Simulation summary

RbMgZnBO3Br2 (R3) by SevenNet-l3i5 (machine-learned potential) → C44 5.42 GPa, Voigt-Reuss-Hill Poisson ratio ν_VRH 0.299, polycrystalline longitudinal sound velocity 3.548 km/s, transverse sound velocity vt of the polycrystalline aggregate 1.899 km/s, elastic Debye temperature θD 216.4 K
In4PAs2Sb (I-4) by DFT (PBEsol) (remark: without LO-TO splitting) → maximum zone-center phonon frequency (no LO-TO splitting) 292 cm^-1